DFT results

## gas-phase reaction Zr(iBu)4 → ZrH(iBu)3 + Me2C=CH2
PBE0-D3(BJ) results
remark: not checked against measurements; the saddle lies below the separated products
ΔH‡ (298 K), one step: 99.0 kJ mol⁻¹
entropy of activation at 298 K and 1 bar (one step): -9 J/(mol K)

## OH-covered 4H-SiC (0001) face (one OH per topmost silicon atom), surface O atom (bonded to C and Si; 1.1 Å below the adsorbate-free surface's top heavy atom) beside reacted F2 (split into F (on Si) and HF (with H from the slab, with no bond to the surface)), adsorbate coverage of 1.02 per nm²
PBEsol ΔSCF on r2SCAN+rVV10 geometries results
remark: an idealized termination; other products may be lower
oxygen 1s ionisation energy referred to the adsorbate-free surface's vacuum level after calibration against a single measured line: 536.64 eV

## [Ru(H2O)6]^3+ + C2H3N <=> [Ru(C2H3N)(H2O)5]^3+ + H2O (aqueous), ligand, in any protonation state: acetonitrile
ωB97M-V/SMD//B3LYP-D4 with no outer waters results
remark: this method missed its lab check; the method's mean absolute error on like measurements is 8.1 log units
log stability constant (log₁₀ K) at 25 °C: 4.0
standard-state reaction Gibbs free energy (25 °C): -22.7 kJ mol⁻¹

## the gas-phase dissociative electron attachment e⁻ + WO2(NEtMe)2 → WO2(NEtMe)⁻ + NEtMe
ωB97M-V//ωB97X-D3(BJ) results
remark: not checked against measurements
E_th (thermochemical, 0 K): 1.98 eV

## hexagonal La2O3, point defect C(i), in the energetically most favorable arrangement on its migration route
HSE06 hybrid DFT results
remark: a rival form or path lies close; not checked against measurements
defect relaxation volume in charge state -2 at E_F = E_VBM: 20.7 Å³
relaxation volume in charge state -2 with the Fermi level at the conduction band minimum: 19.0 Å³

## CH3CHCHC adsorbed on the Rh(111) surface
rev-vdW-DF2 results
remark: this method missed its lab check
formation energy ΔE_f with respect to gaseous CH4 and H2: 3.03 eV

## elementary step SiFN(CH3)2* + * → SiN(CH3)2* + F* on NbSi2(10-12) with Si termination
optB88-vdW//rev-vdW-DF2 results
remark: the same calculation in rev-vdW-DF2 missed its lab check
forward activation barrier from the adsorbed reactant: 0.92 eV

## elementary step Al(CH3)3I* + * → Al(CH3)3* + I* on Al3Ta(110) with Al termination
harmonic transition-state theory on rev-vdW-DF2 results
remark: this method missed its lab check on barriers; only an estimate, as no saddle converged
log₁₀ of the forward rate constant k_f (s⁻¹) at 200 °C: 11.2
log₁₀ of the forward rate constant k_f (s⁻¹) at 300 °C: 11.7
log₁₀ of the forward rate constant k_f (s⁻¹) at 400 °C: 12.0
log10 of the backward rate constant in site⁻¹ s⁻¹ at 300 °C and unit coverages: 8.3

## (110)-oriented silicon in which every top surface atom carries one H atom, etch step F2(g) → F (on a further H) + F (on the site's neighbour Si), with the surface's Si-H parted, which frees HF (the first reaction of F2 near the Si-Si chain bond of (*Si)(*SiH)2SiF), 1.25 nm² supercell
r2SCAN+rVV10 results
remark: its k-points omit Γ, so the gap may be too wide
vacuum-aligned HOMO level of the starting slab: -5.45 eV
position of the slab's lowest empty level prior to reaction, with the vacuum level set to zero: -3.37 eV

## gas-phase oxygen transfer Pt(CH3)2(cod) + N2O → PtO(CH3)2(cod) + N2, cod: 1,5-cyclooctadiene
PW6B95-D3(BJ)//ωB97X-D3(BJ) results
remark: the same calculation in ωB97M-V missed its lab check on transition metals' reaction enthalpies; a species has a lower, rearranged form
molar reaction enthalpy Δ_rH at T = 298 K: 63.8 kJ mol⁻¹

## InP (space group #216), V_P at the (111) CTB (coherent twin boundary), rotation twin, q = +1, ΔE = E(defect at twin) − E(defect in bulk on the polar fault's lower-energy side)
PBEsol on rescaled r2SCAN geometries (VASP) results
remark: not checked against measurements; uncertain by about 0.005 eV from the potential step across the fault
site energy at 1.3 Å from the fault center toward the cation face (hexagonal stacking): -0.027 eV
site energy E_site in cubic (ABC) stacking at a distance of 2.1 Å from the central plane of the fault in the anion-face direction: -0.001 eV

## pseudomorphic W/TaC(100) with a clean substrate surface
RPBE results
remark: the same calculation in r2SCAN+rVV10 missed its lab check on wetting
energy per atom to add ML 1, referenced to strain-free bulk metal (negative if wetting): 1.82 eV
differential formation energy per atom of monolayer 2 (reference: unstrained bulk metal): -0.32 eV
differential formation energy per atom of monolayer 3 (reference: unstrained bulk metal): 0.30 eV
surface energy change Δγ at 1 ML, with the film metal referenced to its bulk: 2.93 J m⁻²
E_b per atom at 1 ML vs. free atoms (positive = bound): 5.84 eV

## CHCCC adsorbed on the Mo(110) surface
RPBE//rev-vdW-DF2 results
remark: the same calculation in rev-vdW-DF2 missed its lab check
formation energy ΔE_f with respect to gaseous CH4 and H2: 4.89 eV

## W(110) (clean surface), Si atom (bonded to O and 3 C) of intact adsorbed SiMe3(OMe), adsorbate coverage of 0.88 per nm²
RPBE ΔSCF on r2SCAN+rVV10 geometries results
remark: not checked against measurements; the hole is probably overscreened in this small cell
core-level Si 2p3/2 binding-energy shift (relative to Si bonded to O and 3 C in gaseous SiMe3(OMe), after adding the adsorbate-free surface's work function): 0.06 eV

## lutetium-doped wurtzite AlN (33.3% of cation sites), (0001) film, equibiaxial strain +3%, one SQS realization, cell contents Al32Lu16N48
DFT (PBEsol) results
remark: not checked against measurements
piezoelectrically stiffened longitudinal sound velocity along the c axis: 6.22 km s⁻¹

## gaseous ZrCl2Br, name: bromodichlorozirconium
ωB97M-V//ωB97X-D3(BJ) results
remark: a ground state's spin is unsure; spin-contaminated
Zr 4d weight in the excess-electron MO of the relaxed anion: 67 %
Zr 5s weight in the excess-electron MO of the relaxed anion: 29 %
r_rms of the extra electron's orbital in the relaxed anion: 1.8 Å